Calculated properties

SiBrCl2* on ScSi(010) (Sc/Si termination, cell with c < a < b)
functional: r2SCAN+rVV10//rev-vdW-DF2
remark: the same calculation in rev-vdW-DF2 missed its lab check; the program warned about an electronic state; some starts fell apart, so it may be short-lived
formation energy w.r.t. HCl(g) + SiH4(g) + HBr(g) + H2(g): -4.89 eV

adsorbed CCCHCC on Al/Co-terminated CoAl(110)
functional: RPBE//rev-vdW-DF2
remark: the same calculation in rev-vdW-DF2 missed its lab check
E_f (vs. CH4(g), H2(g)): 8.46 eV

V_O filled by two H in amorphous In-Ga-Zn-O, In:Ga:Zn = 4:1:1, site average, EF at the conduction-band edge, referenced to ½O2 and ½H2
functional: HSE06 (relaxed in HSE06)
remark: a learned potential made the glass; not checked against measurements
ΔEf (charge +2): 2.07 eV
ΔEf (charge 0): 3.87 eV

F on O's site in amorphous In-Ga-Zn oxide (In:Ga:Zn = 10:1:1), at an O site originally bonded to In at 2.11 Å, In at 2.18 Å, In at 2.20 Å, In at 2.44 Å, Fermi level at the conduction band minimum, against ½F2 and ½O2
functional: r2SCAN
remark: a learned potential made the glass; not checked against measurements; one site in one model
ΔEf (charge +1): -1.84 eV

SiH2N(CH3)2 adsorbed on Ni/Si-terminated NiSi(010) (axes b < a < c)
functional: RPBE//rev-vdW-DF2
remark: the same calculation in rev-vdW-DF2 missed its lab check
formation energy w.r.t. CH4(g) + NH3(g) + SiH4(g) + H2(g): 1.34 eV

CH3N(CH)CH3 adspecies on the Al termination of Al3Ti(110)
functional: optB88-vdW//rev-vdW-DF2
remark: the same calculation in rev-vdW-DF2 missed its lab check
formation energy referenced to gas-phase CH4, NH3 and H2: 2.72 eV

Zr(N(CH3)2)3 adsorbed on Si-terminated ZrSi2(021) (axes c < a < b)
functional: RPBE//rev-vdW-DF2
remark: the same calculation in rev-vdW-DF2 missed its lab check
energy of formation from Zr(s), CH4(g), NH3(g) and H2(g): 5.27 eV

cyclo-CCCH2CH2CCCHCH adsorbed on Ru(0001)
functional: r2SCAN+rVV10//rev-vdW-DF2
remark: the same calculation in rev-vdW-DF2 missed its lab check
E_f (vs. CH4(g), H2(g)): 8.38 eV

CH3CCHC(CH2)O adspecies on the Si termination of NiSi2(111)
functional: optB88-vdW//rev-vdW-DF2
remark: the same calculation in rev-vdW-DF2 missed its lab check
formation energy referenced to gas-phase CH4, H2O and H2: 4.28 eV

a-In-Ga-O (In:Ga = 1:5) containing an F_i defect, fluoride site at q = -1, F–In bond lengths 2.15 and 2.30 Å, Fermi level at the CBM, referenced to ½F2
functional: DD-PBE0
remark: a learned potential made the glass; not checked against measurements; one site in one model
ΔEf (charge -1): -3.48 eV

TaCp(CO) adsorbed on Al-terminated Al3Ta(110)
functional: optB88-vdW//rev-vdW-DF2
remark: the same calculation in rev-vdW-DF2 missed its lab check
energy of formation from Ta(s), CH4(g), H2O(g) and H2(g): 5.53 eV

one F atom replacing one O atom in amorphous In-Ga-Zn oxide (In:Ga:Zn atomic ratio 3:2:1), oxygen position formerly bound to gallium (2.00 Å) and indium (2.15, 2.17, 2.23 Å), electron chemical potential at the CBM, atomic references ½F2 and ½O2
functional: r2SCAN
remark: a learned potential made the glass; not checked against measurements; one site in one model
ΔEf (charge +1): -1.34 eV

Ti(NH2)(HI) adsorbed on N/Ti-terminated TiN(100)
functional: optB88-vdW//rev-vdW-DF2
remark: the same calculation in rev-vdW-DF2 missed its lab check; some starts fell apart, so it may be short-lived
energy of formation from Ti(s), HI(g), NH3(g) and H2(g): -0.80 eV

self-trapped holes (a peroxide at charge +2) in amorphous In-Ga-Zn oxide (In:Ga:Zn = 1:1:2), on atoms within a few Å of an O site at the top of the valence band, originally bonded to Zn at 1.82 Å, Zn at 1.91 Å, In at 2.14 Å, Fermi level at the conduction band minimum, against the perfect film
functional: HISS
remark: a learned potential made the glass; not checked against measurements, and a related check on crystals missed; a single hole may be bound too weakly; one site in one model; its electronic state is unsure
ΔEf (charge +1): 3.00 eV

adsorbed BBB on Al/Ir-terminated IrAl(110)
functional: optB88-vdW//rev-vdW-DF2
remark: the same calculation in rev-vdW-DF2 missed its lab check
E_f (vs. BH3(g), H2(g)): -2.01 eV

CH3C(CH)NC/Ni(111) adsorption system
functional: RPBE//rev-vdW-DF2
remark: the same calculation in rev-vdW-DF2 missed its lab check
formation energy referenced to gas-phase CH4, NH3 and H2: 6.32 eV